Calculated properties

Calculations on Al1 Cu1 Ta1 (P-62m) with r²SCAN yield an atomic volume of 14.7 Å³ per atom.
With LDA, we obtain for Br4 Rb2 Te1 (I4/mmm) an incompressibility of 14 GPa.
With HSE06, we obtain for Al1 H6 Ti1 (R-3) (remark: doubtful: a missing or small moment may come from starting with too little spin, or none) a calculated energy band gap of 0.00 eV.
With r2SCAN+D3(BJ), we obtain for BiGaTeO6 (P312) an atomic volume of 12.7 Å³ per atom.
With HSE06, we obtain for Rh1 V8 (I4/mmm) (uniaxially strained by -1.2% along [001]) a calculated energy band gap of 0.00 eV.
Calculations on Ag1 Rb1 S2 Zn1 (C2/c) (with the lattice vectors of RbNaZnS2) with r²SCAN yield a lowest zone-center optical phonon frequency (negative if imaginary) of 23.38 cm⁻¹, an average high-frequency dielectric constant of 5.094 and a directionally averaged long-wavelength refractive index of 2.257.
Calculations on 4H-zinc sulfide (uniaxially strained by +2.4% along [11-20]) with PET-OMat-S (machine-learned potential) yield an average κL at 300 K of 23.08 W m⁻¹ K⁻¹, a basal-plane (⊥ c) lattice thermal conductivity at T = 300 K of 24.00 W m⁻¹ K⁻¹, a c-axis component of the lattice thermal conductivity tensor at 300 K of 21.23 W m⁻¹ K⁻¹ and a mean phonon thermal conductivity κph at 300 K, excluding phonon-isotope scattering of 24.54 W m⁻¹ K⁻¹. In experiments on ZnS (cubic, F-43m), the thermal conductivity is 27 W/(m K) (single crystal, undoped). In experiments on unstrained ZnS (phase not stated), the thermal conductivity is 0.27 W/(cm K) (300 K, pulse method). In experiments on unstrained ZnS (wurtzite, P63mc), the thermal conductivity is 27 W/(m K) (in the basal plane).
With PBEsol, we obtain for Ge1 O8 Sb2 Sr1 (C2/m) a me* of 0.36 m₀.